Simulation summary

r2SCAN predicts that Cu3Li2KN2 (space group C2) has a magnetic moment of 0.00 μ_B/atom.
PBE gives LiReIr4Zn2 (space group P-6m2) a magnetic moment of 0.00 μ_B/atom.
r2SCAN predicts that SrN2 (strontium diazenide) (space group I4/mmm) has a heat of formation of -0.65 eV atom⁻¹.
r²SCAN+rVV10 predicts that Ca2O3H2 (space group R-3m) has an atomic volume of 11.3 Å^3/atom.